With r2SCAN meta-GGA, we obtain for B7N4P3 (I-4m2) (at 3 gigapascals) (remark: without LO-TO splitting) a highest zone-center phonon of 1086 cm-1. Calculations on K3Ag3Sb2 (R-3m) with HSE06 hybrid DFT yield a calculated smallest direct gap of 1.783 eV. Calculations on ScAg2Al3 (P6/mmm) with HSE03 yield a calculated band gap of 0.00 eV. Calculations on LaCuSi2 (R-3m) with DFT (PBEsol) yield a lowest optical phonon at the zone centre (negative if imaginary) of 106.9 cm⁻¹, a resistivity from phonons at 300 K (in the basal plane) of 22.93 μΩ cm, a resistivity from phonons at 300 K (along c) of 41.41 μΩ cm, an electron-phonon coupling constant λ of 0.346 and an electrons' mean free path at 300 K of 9.368 nm. Calculations on Ti2Rh2Co3Ni (Fmmm) (uniaxial strain ε = -1.2% along [001]) with PET-MAD-S 1.6 (machine-learned potential) yield a lowest optical phonon at the zone centre (negative if imaginary) of 95.86 cm⁻¹. Calculations on TiNi2 (Fd-3m) (uniaxial strain ε = -0.8% along [001]) with EAM (force field) yield a volume of 12.8 Å³/atom. With r2SCAN meta-GGA, we obtain for La2TaNb3Au4 (C222) a lowest optical phonon at the zone centre (negative if imaginary) of -68.95 cm⁻¹. Calculations on Rb2CaCl4 (I4/mmm) with PET-MAD-S 1.6 (machine-learned potential) yield a bulk modulus of 20 GPa.